## β-Si3N4(0001) surface terminated with 6.0 NH2 and 6.0 NH per nm², band of the symmetric N-H stretch of weakly hydrogen-bonded NH2 bonded to Hf and Si (the higher in wavenumber of 2 such; one mode per cell) at the reacting site before the step N-HfCl(NH2)2* + NH3 → N-Hf(NH2)3* + HCl (earlier: HfCl4 binds at N-H and loses Cl as HCl, then NH3 replaces the grafted group's Cl with NH2, releasing HCl (twice)), 1.5 nm² cell
r2SCAN+rVV10 results
remark: not checked against measurements
infrared intensity (per cell, field normal to the surface): 0.2 km/mol

## hydroxyl-terminated monoclinic HfO2(-111) with 2.3 terminal and 2.3 bridged OH per nm², band of the C-C stretch of CH bonded to two C and Ru (mixed with the bend of CH bonded to two C and Ru; the higher in wavenumber of 2 such; 2 modes per cell) at the reacting site after the step O-H* + RuCp2 → O-Ru(C5H5)* + CpH, 1.3 nm² cell
PBEsol results
remark: not checked against measurements; the product may have lower forms; rough, from few k-points
infrared intensity (per cell, summed over both in-plane directions): 5.6 km/mol